Na2Nb3Tc3Te6 [Pm] by DFT-HSE06 -> calculated electronic band gap 0.35 eV